First-principles data

Within r2SCAN meta-GGA, a Ga atom (bonded to 5 O; 2.42 Å from the defect) at interstitial H (charge -1; as a hydroxyl; nearest metals Ga at 2.4 Å, Zn at 2.5 Å, Zn at 2.5 Å, In at 2.6 Å and Ga at 2.8 Å) in amorphous InGaZnO_x (In/Ga/Zn molar ratio 1/2/1) (remark: not checked against measurements; a learned potential made the glass; metals trap two of the electrons, and in HSE06 such forms are almost never as stable as charge +1; without the cell's charged background, about 0.2 eV higher per unit of positive charge; with the core hole its sign may differ) is found to have an initial-state Ga 1s binding energy relative to the average for gallium in the defect-free film of 0.46 eV and a defect-induced initial-state shift in the Ga 1s binding energy of the same atom of 0.32 eV.
A Ga atom (neighbours O at 1.83, 1.88 and 1.88 Å; H at 1.59 Å; nearest metal Zn at 3.05 Å; 1.59 Å from the defect) at an O vacancy holding one H (charge +1; as H on metal; the missing O was bonded to 2 Ga and 2 Zn; nearest metals Ga at 1.8 Å, Ga at 2.3 Å, Zn at 2.3 Å, Zn at 2.5 Å and Zn at 3.2 Å) in amorphous In-Ga-Zn oxide (In:Ga:Zn = 1:3:6) was studied in r2SCAN meta-GGA (remark: not checked against measurements; a learned potential made the glass; without the cell's charged background, about 0.2 eV higher per unit of positive charge; with the core hole its sign may differ), where its initial-state Ga 1s binding energy relative to the average for gallium in the defect-free film equals 0.08 eV and its defect-induced initial-state shift in the Ga 1s binding energy of the same atom equals -0.13 eV.
Within r2SCAN meta-GGA, a Ga atom (bonded to 5 O; 3.90 Å from the defect) at interstitial H (charge -1; as H on metal; nearest metals Ga at 1.5 Å, Ga at 2.2 Å, Ga at 2.8 Å, Ga at 3.1 Å and Ga at 3.7 Å) in amorphous In-Ga oxide (In:Ga = 1:2) (remark: not checked against measurements; a learned potential made the glass; usually not the lowest form at this charge; includes a lasting rearrangement of the glass; without the cell's charged background, about 0.2 eV higher per unit of positive charge; with the core hole its sign may differ) is found to have an initial-state Ga 1s binding energy relative to the average for gallium in the defect-free film of 0.02 eV and a defect-induced initial-state shift in the Ga 1s binding energy of the same atom of 0.00 eV.
A Ga atom (bonded to 4 O; 3.04 Å from the defect) at interstitial H (charge -1; as H on metal; nearest metals Ga at 1.6 Å, In at 2.3 Å, Zn at 2.7 Å, Ga at 3.0 Å and Ga at 3.0 Å) in low-density amorphous structure of InGaZnO4 at 4.75 grams per cubic centimetre was studied in r2SCAN meta-GGA (remark: not checked against measurements; a learned potential made the glass; usually not the lowest form at this charge; includes a lasting rearrangement of the glass; without the cell's charged background, about 0.2 eV higher per unit of positive charge; with the core hole its sign may differ), where its initial-state Ga 1s binding energy relative to the average for gallium in the defect-free film equals -0.39 eV and its defect-induced initial-state shift in the Ga 1s binding energy of the same atom equals 0.07 eV.
A Ga atom (neighbours O at 1.90, 1.92, 1.94 and 1.97 Å; H at 1.68 Å; nearest metal Ga at 3.11 Å; 1.68 Å from the defect) at an O vacancy holding two H (charge 0; as two H on metals; the missing O was bonded to 1 In and 2 Ga; nearest metals Ga at 1.8 Å, In at 2.1 Å, Ga at 2.9 Å, Ga at 3.0 Å and Ga at 3.3 Å) in In-Ga-O in the amorphous phase (In:Ga at. ratio 1:1) was studied in r2SCAN meta-GGA (remark: not checked against measurements; a learned potential made the glass; includes a lasting rearrangement of the glass; with the core hole its sign may differ), where its initial-state Ga 1s binding energy relative to the average for gallium in the defect-free film equals -0.21 eV and its defect-induced initial-state shift in the Ga 1s binding energy of the same atom equals -0.13 eV.
A Ga atom (bonded to 5 O; 3.88 Å from the defect) at interstitial H (charge -1; as H on metal; nearest metals Ga at 1.7 Å, In at 2.0 Å, Ga at 3.1 Å, Ga at 3.2 Å and Ga at 3.2 Å) in In-Ga-O in the amorphous phase (In:Ga at. ratio 1:5) was studied in r2SCAN meta-GGA (remark: not checked against measurements; a learned potential made the glass; usually not the lowest form at this charge; includes a lasting rearrangement of the glass; without the cell's charged background, about 0.2 eV higher per unit of positive charge; with the core hole its sign may differ), where its initial-state Ga 1s binding energy relative to the average for gallium in the defect-free film equals -0.50 eV and its defect-induced initial-state shift in the Ga 1s binding energy of the same atom equals -0.13 eV.
A Ga atom (bonded to 4 O; 3.56 Å from the defect) (the lower in shift of 2 such) at an O vacancy holding one H (charge +1; as H on metal; the missing O was bonded to 1 In and 2 Ga; nearest metals Ga at 2.1 Å, Ga at 2.4 Å, In at 2.7 Å, Zn at 3.2 Å and Zn at 3.2 Å) in amorphous InGaZnO_x (In/Ga/Zn molar ratio 2/1/2) was studied in r2SCAN meta-GGA (remark: not checked against measurements; a learned potential made the glass; without the cell's charged background, about 0.2 eV higher per unit of positive charge; with the core hole its sign may differ), where its initial-state Ga 1s binding energy relative to the average for gallium in the defect-free film equals 0.01 eV and its defect-induced initial-state shift in the Ga 1s binding energy of the same atom equals -0.07 eV.
Within r2SCAN meta-GGA, a Ga atom (neighbours O at 1.82, 1.83 and 1.83 Å; H at 1.54 Å; nearest metal Ga at 2.87 Å; 1.54 Å from the defect) at an O vacancy holding two H (charge 0; as two H on metals; the missing O was bonded to 1 In and 2 Ga; nearest metals Ga at 1.9 Å, Ga at 2.0 Å, In at 2.3 Å, In at 3.2 Å and Ga at 3.2 Å) in In-Ga-O in the amorphous phase (In:Ga at. ratio 3:1) (remark: not checked against measurements; a learned potential made the glass; with the core hole its sign may differ) is found to have an initial-state Ga 1s binding energy relative to the average for gallium in the defect-free film of 0.34 eV and a defect-induced initial-state shift in the Ga 1s binding energy of the same atom of 0.33 eV.
A Ga atom (bonded to 4 O; 3.89 Å from the defect) at an O vacancy holding one H (charge +1; as H on metal; the missing O was bonded to 3 Ga; nearest metals Ga at 1.7 Å, Ga at 2.0 Å, Ga at 2.2 Å, Ga at 3.5 Å and Ga at 3.5 Å) in amorphous InGaZnO_x (In/Ga/Zn molar ratio 1/3/2) was studied in r2SCAN meta-GGA (remark: not checked against measurements; a learned potential made the glass; without the cell's charged background, about 0.2 eV higher per unit of positive charge; with the core hole its sign may differ), where its initial-state Ga 1s binding energy relative to the average for gallium in the defect-free film equals 0.46 eV and its defect-induced initial-state shift in the Ga 1s binding energy of the same atom equals 0.02 eV.
Within r2SCAN meta-GGA, a Ga atom (bonded to 4 O; 2.54 Å from the defect) at interstitial H (charge -1; as H on metal; nearest metals In at 1.8 Å, In at 2.1 Å, Zn at 2.5 Å, Ga at 2.5 Å and Zn at 3.2 Å) in amorphous InGaZnO_x (In/Ga/Zn molar ratio 4/2/3) (remark: not checked against measurements; a learned potential made the glass; usually not the lowest form at this charge; without the cell's charged background, about 0.2 eV higher per unit of positive charge; with the core hole its sign may differ) is found to have an initial-state Ga 1s binding energy relative to the average for gallium in the defect-free film of 0.13 eV and a defect-induced initial-state shift in the Ga 1s binding energy of the same atom of -0.09 eV.
A Ga atom (bonded to 4 O; 3.26 Å from the defect) at interstitial H (charge -1; as H on metal; nearest metals Zn at 1.8 Å, In at 1.9 Å, Zn at 2.9 Å, Ga at 3.0 Å and Zn at 3.2 Å) in amorphous InGaZnO_x (In/Ga/Zn molar ratio 1/1/2) was studied in r2SCAN meta-GGA (remark: not checked against measurements; a learned potential made the glass; usually not the lowest form at this charge; without the cell's charged background, about 0.2 eV higher per unit of positive charge; with the core hole its sign may differ), where its initial-state Ga 1s binding energy relative to the average for gallium in the defect-free film equals -0.30 eV and its defect-induced initial-state shift in the Ga 1s binding energy of the same atom equals -0.04 eV.
Within r2SCAN meta-GGA, a Ga atom (bonded to 4 O; 3.54 Å from the defect) at an O vacancy holding one H (charge -1; as H on metal; the missing O was bonded to 1 In and 3 Zn; nearest metals Zn at 1.6 Å, Zn at 1.8 Å, In at 2.0 Å, Zn at 2.1 Å and Zn at 3.5 Å) in amorphous InGaZnO_x (In/Ga/Zn molar ratio 1/1/4) (remark: not checked against measurements; a learned potential made the glass; it may ionize in a larger cell; metals trap two of the electrons, and in HSE06 such forms are almost never as stable as charge +1; without the cell's charged background, about 0.2 eV higher per unit of positive charge; with the core hole its sign may differ) is found to have an initial-state Ga 1s binding energy relative to the average for gallium in the defect-free film of -0.50 eV and a defect-induced initial-state shift in the Ga 1s binding energy of the same atom of 0.06 eV.
A Ga atom (bonded to 4 O; 3.93 Å from the defect) at interstitial H (charge -1; as a hydroxyl; nearest metals Ga at 2.4 Å, Ga at 2.5 Å, Ga at 2.5 Å, Ga at 2.6 Å and Ga at 2.7 Å) in Ga2O3 in the amorphous state was studied in r2SCAN meta-GGA (remark: not checked against measurements; a learned potential made the glass; metals trap two of the electrons, and in HSE06 such forms are almost never as stable as charge +1; includes a lasting rearrangement of the glass; without the cell's charged background, about 0.2 eV higher per unit of positive charge; with the core hole its sign may differ), where its initial-state Ga 1s binding energy relative to the average for gallium in the defect-free film equals -0.23 eV and its defect-induced initial-state shift in the Ga 1s binding energy of the same atom equals -0.18 eV.
A Ga atom (bonded to 4 O; 2.26 Å from the defect) at an O vacancy (charge 0; the missing O was bonded to 3 Ga; nearest metals Ga at 1.4 Å, Ga at 1.6 Å, Ga at 2.3 Å, Ga at 3.4 Å and Zn at 3.4 Å) in Ga-Zn-O in the amorphous phase (Ga:Zn at. ratio 2:1) was studied in r2SCAN meta-GGA (remark: not checked against measurements; a learned potential made the glass; with the core hole its sign may differ), where its initial-state Ga 1s binding energy relative to the average for gallium in the defect-free film equals 1.19 eV and its defect-induced initial-state shift in the Ga 1s binding energy of the same atom equals 0.43 eV.
Within r2SCAN meta-GGA, a Ga atom (bonded to 4 O; 3.37 Å from the defect) at an O vacancy holding one H (charge +1; as H on metal; the missing O was bonded to 1 Ga and 2 Zn; nearest metals Ga at 1.9 Å, Zn at 2.0 Å, Zn at 2.8 Å, Zn at 3.0 Å and Zn at 3.3 Å) in amorphous InGaZnO_x (In/Ga/Zn molar ratio 2/1/1) (remark: not checked against measurements; a learned potential made the glass; without the cell's charged background, about 0.2 eV higher per unit of positive charge; with the core hole its sign may differ) is found to have an initial-state Ga 1s binding energy relative to the average for gallium in the defect-free film of -0.15 eV and a defect-induced initial-state shift in the Ga 1s binding energy of the same atom of 0.09 eV.
Within r2SCAN meta-GGA, a Ga atom (bonded to 4 O; 3.76 Å from the defect) at an O vacancy holding one H (charge +1; as H on metal; the missing O was bonded to 2 Ga and 1 Zn; nearest metals Zn at 1.9 Å, Ga at 2.1 Å, Ga at 2.2 Å, Ga at 3.2 Å and Zn at 3.2 Å) in Ga-Zn-O in the amorphous phase (Ga:Zn at. ratio 1:1) (remark: not checked against measurements; a learned potential made the glass; without the cell's charged background, about 0.2 eV higher per unit of positive charge; with the core hole its sign may differ) is found to have an initial-state Ga 1s binding energy relative to the average for gallium in the defect-free film of 0.18 eV and a defect-induced initial-state shift in the Ga 1s binding energy of the same atom of -0.17 eV.
A Ga atom (bonded to 4 O; 3.04 Å from the defect) at an O vacancy holding two H (charge +2; as one H on metal and a hydroxyl; the missing O was bonded to 2 Ga and 1 Zn; nearest metals Ga at 1.8 Å, Ga at 1.9 Å, Zn at 2.3 Å, Zn at 2.7 Å and Zn at 3.6 Å) in Ga-Zn-O in the amorphous phase (Ga:Zn at. ratio 1:2) was studied in r2SCAN meta-GGA (remark: not checked against measurements; a learned potential made the glass; without the cell's charged background, about 0.2 eV higher per unit of positive charge; with the core hole its sign may differ), where its initial-state Ga 1s binding energy relative to the average for gallium in the defect-free film equals -0.12 eV and its defect-induced initial-state shift in the Ga 1s binding energy of the same atom equals 0.35 eV.
A Ga atom (bonded to 4 O; to 5 O without the defect; 2.18 Å from the defect) at an O vacancy (charge +2; the missing O was bonded to 3 In and 1 Ga; nearest metals Ga at 2.2 Å, In at 2.3 Å, In at 2.4 Å, In at 2.5 Å and Zn at 3.2 Å) in amorphous InGaZnO_x (In/Ga/Zn molar ratio 3/1/2) was studied in r2SCAN meta-GGA (remark: not checked against measurements; a learned potential made the glass; without the cell's charged background, about 0.2 eV higher per unit of positive charge; with the core hole its sign may differ), where its initial-state Ga 1s binding energy relative to the average for gallium in the defect-free film equals 0.11 eV and its defect-induced initial-state shift in the Ga 1s binding energy of the same atom equals 0.40 eV.
Within r2SCAN meta-GGA, a Ga atom (with a share of the trapped electrons; neighbours O at 1.86, 1.89 and 1.90 Å; nearest metal In at 2.59 Å; 1.49 Å from the defect) at an O vacancy (charge 0; the missing O was bonded to 2 In and 1 Ga; nearest metals Ga at 1.5 Å, In at 1.8 Å, Zn at 3.2 Å, In at 3.3 Å and Zn at 3.4 Å) in amorphous InGaZnO_x (In/Ga/Zn molar ratio 5/1/6) (remark: not checked against measurements; a learned potential made the glass; includes a lasting rearrangement of the glass; with the core hole its sign may differ) is found to have an initial-state Ga 1s binding energy relative to the average for gallium in the defect-free film of 0.03 eV and a defect-induced initial-state shift in the Ga 1s binding energy of the same atom of -0.18 eV.
A Ga atom (bonded to 4 O; 3.93 Å from the defect) at interstitial H (charge -1; as a hydroxyl; nearest metals Zn at 2.3 Å, Zn at 2.6 Å, Zn at 2.6 Å, In at 2.7 Å and Ga at 3.0 Å) in amorphous InGaZnO_x (In/Ga/Zn molar ratio 5/1/3) was studied in r2SCAN meta-GGA (remark: not checked against measurements; a learned potential made the glass; it may ionize in a larger cell; metals trap two of the electrons, and in HSE06 such forms are almost never as stable as charge +1; without the cell's charged background, about 0.2 eV higher per unit of positive charge; with the core hole its sign may differ), where its initial-state Ga 1s binding energy relative to the average for gallium in the defect-free film equals 0.24 eV and its defect-induced initial-state shift in the Ga 1s binding energy of the same atom equals -0.13 eV.
Within r2SCAN meta-GGA, a Ga atom (bonded to 4 O; 3.77 Å from the defect) at an O vacancy (charge 0; the missing O was bonded to 1 In and 2 Ga; nearest metals Ga at 1.4 Å, Ga at 1.7 Å, In at 2.3 Å, Ga at 3.5 Å and Zn at 3.6 Å) in amorphous In-Ga-Zn oxide (In:Ga:Zn = 2:3:1) (remark: not checked against measurements; a learned potential made the glass; with the core hole its sign may differ) is found to have an initial-state Ga 1s binding energy relative to the average for gallium in the defect-free film of -0.54 eV and a defect-induced initial-state shift in the Ga 1s binding energy of the same atom of -0.08 eV.
A Ga atom (bonded to 4 O; 3.36 Å from the defect) at an O vacancy (charge +2; the missing O was bonded to 3 In and 1 Ga; nearest metals Ga at 2.1 Å, In at 2.4 Å, In at 2.6 Å, Ga at 3.2 Å and In at 3.3 Å) in amorphous In-Ga oxide (In:Ga = 2:1) was studied in r2SCAN meta-GGA (remark: not checked against measurements; a learned potential made the glass; without the cell's charged background, about 0.2 eV higher per unit of positive charge; with the core hole its sign may differ), where its initial-state Ga 1s binding energy relative to the average for gallium in the defect-free film equals 0.23 eV and its defect-induced initial-state shift in the Ga 1s binding energy of the same atom equals 0.10 eV.
Within r2SCAN meta-GGA, a Ga atom (bonded to 4 O; 3.66 Å from the defect) at an O vacancy holding one H (charge -1; as H on metal; the missing O was bonded to 2 Ga and 1 Zn; nearest metals Ga at 1.2 Å, Ga at 1.8 Å, Zn at 2.5 Å, Ga at 3.3 Å and Ga at 3.3 Å) in Ga-Zn-O in the amorphous phase (Ga:Zn at. ratio 5:1) (remark: not checked against measurements; a learned potential made the glass; metals trap two of the electrons, and in HSE06 such forms are almost never as stable as charge +1; without the cell's charged background, about 0.2 eV higher per unit of positive charge; with the core hole its sign may differ) is found to have an initial-state Ga 1s binding energy relative to the average for gallium in the defect-free film of 0.05 eV and a defect-induced initial-state shift in the Ga 1s binding energy of the same atom of -0.15 eV.